First-principles data

Task: estimate the AMSET without the carriers' screening of phonons (r2SCAN's bands fitted to HSE06's, with spin-orbit coupling) result for LiZr2Rh2CuPbSn (R3m) (temperature: 600, bands: hse06, carriers: holes, doping: 19).
Answer: μh (AMSET, 600 K) 27 cm² V⁻¹ s⁻¹, AMSET hole mobility along the second-best axis at 600 K 28 cm² V⁻¹ s⁻¹, POP share of the total hole scattering rate at 600 K (pure crystal) 92 %, hole POP scattering rate at 600 K (undoped crystal) 73.9 per ps, hole mobility at p = 10¹⁹ cm⁻³ and 600 K (AMSET) 25 cm² V⁻¹ s⁻¹ and AMSET-predicted p-type electrical conductivity at a carrier density of 10¹⁹ cm⁻³ and T = 600 K 40 S/cm

Q: What does AMSET without the carriers' screening of phonons (r2SCAN's bands fitted to HSE06's, with spin-orbit coupling) give for CdTe2 (Pa-3) (temperature: 600, bands: hse06, carriers: holes, doping: 19)?
A: The μh (AMSET, 600 K) is 35 cm² V⁻¹ s⁻¹, the AMSET hole mobility along the second-best axis at 600 K is 35 cm² V⁻¹ s⁻¹, the POP share of the total hole scattering rate at 600 K (pure crystal) is 95 %, the hole POP scattering rate at 600 K (undoped crystal) is 114.8 per ps, the hole mobility at p = 10¹⁹ cm⁻³ and 600 K (AMSET) is 33 cm² V⁻¹ s⁻¹ and the AMSET-predicted p-type electrical conductivity at a carrier density of 10¹⁹ cm⁻³ and T = 600 K is 53 S/cm.

Task: estimate the AMSET without the carriers' screening of phonons (r2SCAN's bands fitted to HSE06's, with spin-orbit coupling) result for Cu₃TaSe₂S₂ (Cmm2, orthorhombic) (temperature: 600, bands: hse06, carriers: holes, doping: 19).
Answer: μh (AMSET, 600 K) 109 cm² V⁻¹ s⁻¹, AMSET hole mobility along the second-best axis at 600 K 102 cm² V⁻¹ s⁻¹, POP share of the total hole scattering rate at 600 K (pure crystal) 89 %, hole POP scattering rate at 600 K (undoped crystal) 16.4 per ps, hole mobility at p = 10¹⁹ cm⁻³ and 600 K (AMSET) 37 cm² V⁻¹ s⁻¹ and AMSET-predicted p-type electrical conductivity at a carrier density of 10¹⁹ cm⁻³ and T = 600 K 60 S/cm

Task: estimate the AMSET without the carriers' screening of phonons (r2SCAN's bands fitted to HSE06's, with spin-orbit coupling) result for Bi2TeS2 (R3m).
Answer: μh (AMSET, 600 K) 11 cm² V⁻¹ s⁻¹, AMSET power factor S²σ at optimal hole doping at 600 K 11.0 μW/(cm K²), thermoelectric power from AMSET for 10¹⁹ holes/cm³ at 600 K 351 μV K⁻¹, dimensionless figure of merit at 600 K, optimized over hole concentration, for an assumed phonon thermal conductivity 0.38, AMSET hole mobility along the second-best axis at 600 K 14 cm² V⁻¹ s⁻¹ and hole POP scattering rate at 600 K (undoped crystal) 194.3 per ps